Within DFT (r2SCAN), a neutral Ti vacancy (V_{Ti}) in N2TiZr [P-3m1] (32-atom cell) is found to have a mean density of states in a window of roughly ±0.4 eV centred on E_F of 0.316 states/eV per atom.
FeNiPd [I4mm] was studied in DFT (PBEsol), where its K_0 equals 206 GPa.
the (100) TiV5 surface [Cmmm] (6.5 Å film) was studied in optB88-vdW, where its mean density of states in a window of roughly ±0.2 eV centred on E_F equals 1.694 states/eV per atom.
Within PBEsol+DMFT, Ni [Fm-3m] is found to have a max. long-lived d moment (PM state) of 0.314 μB and a highest instantaneous on-site magnetic moment of the d electrons of 1.039 μB.
C2KO2Rb [Cmcm] was studied in DFT-LDA (remark: doubtful: it includes the strain energy of another functional's geometry), where its mixing enthalpy with respect to I4/mmm KCO and I4/mmm RbCO equals 7.219 meV atom⁻¹.
Within DFT (r2SCAN), a neutral Sc vacancy (V_{Sc}) (8-fold site) in Ir3Sc5 [P6_3/mcm] (32-atom cell) is found to have an average nearest-neighbor outward relaxation at the defect site of -0.024 Å and a greatest distance moved by any host atom of 0.280 Å.
Within AM05, a Zr-for-Ag substitution (Zr_{Ag}) in chalcopyrite silver indium disulfide [I-42d] (1 in 10) (remark: doubtful: the moment doesn't fit the electron count, so bands are partly filled on this k-mesh) is found to have a net μ_spin per cell of 2.041 μB and a maximum site-projected spin moment of 0.873 μB.
the (110) HLaS2 surface [P2_1/m] (10.1 Å film) was studied in HSEsol, where its calculated electronic band gap equals 3.42 eV.